DFT results

transition-state theory on r2SCAN+rVV10 run on otherwise Cl-passivated Si(001)-2×1 surface, reaction GeH3CH3(g) → GeH2CH3* + H* (dissociative adsorption) at the two atoms of one dimer (bare Si and bare Si), lateral cell area of 2.36 nm² (remark: this method missed its lab check on barriers) finished: common logarithm of the barrier-crossing frequency per free site, in s⁻¹, from the gas at 1 Torr and 600 °C = 4.4, common logarithm of the barrier-crossing frequency per free site, in s⁻¹, from the gas at 1 Torr and 800 °C = 4.0, common logarithm of the barrier-crossing frequency per free site, in s⁻¹, from the gas at 1 Torr and 1000 °C = 3.7, log10 of the rate coefficient in s⁻¹ for crossing the barrier out of the adsorbed state at 400 °C = 10.7, log10 of the rate coefficient in s⁻¹ for crossing the barrier out of the adsorbed state at 600 °C = 11.2, log10 of the rate coefficient in s⁻¹ for crossing the barrier out of the adsorbed state at 800 °C = 11.5
transition-state theory on r2SCAN+rVV10 run on H-covered 4H-SiC(000-1) with bilayer steps, reaction AlCH3(g) + H* → AlH(CH3)* (insertion in a surface bond) at a surface Si atom at a step's edge, 2.62 nm² cell (remark: not checked against measurements) finished: common logarithm of the barrier-crossing frequency per free site, in s⁻¹, from the gas at 1 Torr and 1100 °C = -0.1, common logarithm of the barrier-crossing frequency per free site, in s⁻¹, from the gas at 1 Torr and 1350 °C = 0.4, common logarithm of the barrier-crossing frequency per free site, in s⁻¹, from the gas at 1 Torr and 1600 °C = 0.8, log10 of the rate coefficient in s⁻¹ for crossing the barrier out of the adsorbed state at 1100 °C = 7.9, log10 of the rate coefficient in s⁻¹ for crossing the barrier out of the adsorbed state at 1350 °C = 8.5
transition-state theory on HSE06-D3(BJ)//r2SCAN+rVV10 with a CCSD(T) cluster correction run on α-cristobalite SiO2(101) with 4.9 single silanols per nm², etch step (*O)3ZrF + H2O(g) → (*O)2ZrF(OH)···*OH (H2O adding across the Zr-O back bond; Zr in place of the reacting Si atom), 1.63 nm² cell (remark: r2SCAN+rVV10 missed its lab check on barriers) finished: log10 of the elementary-step rate per free surface site in s⁻¹ from the gas at p = 1 Torr and T = 250 °C = 3.5, log10 of the elementary-step rate per free surface site in s⁻¹ from the gas at p = 1 Torr and T = 600 °C = 3.0, common logarithm of the rate coefficient in s⁻¹ for crossing the barrier from the adsorbed state at 25 °C = -1.2, common logarithm of the rate coefficient in s⁻¹ for crossing the barrier from the adsorbed state at 250 °C = 4.9, common logarithm of the rate coefficient in s⁻¹ for crossing the barrier from the adsorbed state at 600 °C = 8.2
transition-state theory on HSE06-D3(BJ)//r2SCAN+rVV10 run on Ge(111) with one Cl on each top Ge atom, etch step (*Ge)3GeCl + H(g) → (*Ge)2GeHCl + *Ge• (H• breaking the Ge-Ge back bond), A = 1.25 nm² per surface cell (remark: this method missed its lab check on barriers; semilocal DFT tends to lower or remove radicals' barriers; the saddle may be that of another motion) finished: log10 of the gas-surface reaction rate per open site in s⁻¹ at 1 Torr and 25 °C, gas phase as the initial state = 1.8, log10 of the gas-surface reaction rate per open site in s⁻¹ at 1 Torr and 250 °C, gas phase as the initial state = 3.2, log10 of the gas-surface reaction rate per open site in s⁻¹ at 1 Torr and 600 °C, gas phase as the initial state = 4.0
transition-state theory on rev-vdW-DF2//r2SCAN+rVV10 run on H-terminated Si(001)-(2×1), reaction GeCl2(g) + H* → GeHCl2* (insertion in a surface bond) at a surface Ge atom next to Si, lateral cell size 2.36 nm² (remark: not checked against measurements) finished: common logarithm of the reaction rate in s⁻¹ per open site under 1 Torr of reactant gas at 400 °C = -3.7, common logarithm of the reaction rate in s⁻¹ per open site under 1 Torr of reactant gas at 600 °C = -2.5, common logarithm of the reaction rate in s⁻¹ per open site under 1 Torr of reactant gas at 800 °C = -1.7, common logarithm of the reaction rate in s⁻¹ per open site under 1 Torr of reactant gas at 1000 °C = -1.2, common logarithm of the rate coefficient in s⁻¹ for reaction from the adsorbed state at T = 400 °C = 3.5, common logarithm of the rate coefficient in s⁻¹ for reaction from the adsorbed state at T = 600 °C = 5.6
transition-state theory on RPBE//r2SCAN+rVV10 run on chlorinated monoclinic HfO2(-111) surface at a Cl coverage of 9.2 nm⁻², ligand transfer Cl* + Al(CH3)3 → CH3* + AlCl(CH3)2, which hands CH3 to a top Hf atom (originally bonded to 4 O and 3 Cl), A = 1.31 nm² per surface cell (remark: r2SCAN+rVV10 missed its lab check on barriers; a lower path may exist; includes the strain of a crowded layer) finished: log10 of the gas-surface reaction rate per open site in s⁻¹ at 1 Torr and 150 °C, gas phase as the initial state = -22.1, log10 of the gas-surface reaction rate per open site in s⁻¹ at 1 Torr and 250 °C, gas phase as the initial state = -18.1, log10 of the gas-surface reaction rate per open site in s⁻¹ at 1 Torr and 350 °C, gas phase as the initial state = -15.4
transition-state theory on r2SCAN+rVV10 run on fluorinated wurtzite ZnO(10-10) with 11.9 F/nm², ligand transfer F* + SiHCl(CH3)2 → Cl* + SiHF(CH3)2, which hands Cl to a top Zn atom (originally bonded to 4 F and 1 O), A = 1.34 nm² per surface cell (remark: this method missed its lab check on barriers; a lower path may exist; the surface is metastable, as it has a lower form) finished: log10 of the gas-surface reaction rate per open site in s⁻¹ at 1 Torr and 150 °C, gas phase as the initial state = 1.2, log10 of the gas-surface reaction rate per open site in s⁻¹ at 1 Torr and 250 °C, gas phase as the initial state = 1.1, log10 of the gas-surface reaction rate per open site in s⁻¹ at 1 Torr and 350 °C, gas phase as the initial state = 1.1, log10 of the unimolecular rate constant in s⁻¹ at 150 °C, adsorbed state to transition state = 6.1, log10 of the unimolecular rate constant in s⁻¹ at 250 °C, adsorbed state to transition state = 7.3, log10 of the unimolecular rate constant in s⁻¹ at 350 °C, adsorbed state to transition state = 8.1
transition-state theory on HSE06-D3(BJ)//r2SCAN+rVV10 run on β-ZrF4(100), ligand transfer F* + SiCl4 → Cl* + SiFCl3, which hands Cl to a top Zr atom (originally bonded to 6 F), 1.54 nm² cell (remark: r2SCAN+rVV10 missed its lab check on barriers) finished: log10 of the gas-surface reaction rate per open site in s⁻¹ at 1 Torr and 150 °C, gas phase as the initial state = -4.7, log10 of the gas-surface reaction rate per open site in s⁻¹ at 1 Torr and 250 °C, gas phase as the initial state = -3.8, log10 of the gas-surface reaction rate per open site in s⁻¹ at 1 Torr and 350 °C, gas phase as the initial state = -3.1, log10 of the unimolecular rate constant in s⁻¹ at 150 °C, adsorbed state to transition state = 1.0, log10 of the unimolecular rate constant in s⁻¹ at 250 °C, adsorbed state to transition state = 3.0, log10 of the unimolecular rate constant in s⁻¹ at 350 °C, adsorbed state to transition state = 4.4
transition-state theory on HSE06-D3(BJ)//r2SCAN+rVV10 run on H-covered Si0.75Ge0.25(001)-(2×1) under −1.0% epitaxial strain, commensurate with Si, reaction GeH4(g) + H* → GeH3* + H2(g) (exchange with a surface group; the molecule's Ge atom gives one of its own H atoms to the leaving group, and takes the surface's) at a surface Si atom, lateral cell area of 2.36 nm² (remark: not checked against measurements; a higher saddle may lie on the way; one random arrangement of the alloy; other bonds change too) finished: common logarithm of the barrier-crossing frequency per free site, in s⁻¹, from the gas at 1 Torr and 400 °C = -9.4, common logarithm of the barrier-crossing frequency per free site, in s⁻¹, from the gas at 1 Torr and 600 °C = -6.1, common logarithm of the barrier-crossing frequency per free site, in s⁻¹, from the gas at 1 Torr and 800 °C = -4.0, common logarithm of the barrier-crossing frequency per free site, in s⁻¹, from the gas at 1 Torr and 1000 °C = -2.5, log10 of the rate coefficient in s⁻¹ for crossing the barrier out of the adsorbed state at 400 °C = -2.2, log10 of the rate coefficient in s⁻¹ for crossing the barrier out of the adsorbed state at 600 °C = 1.4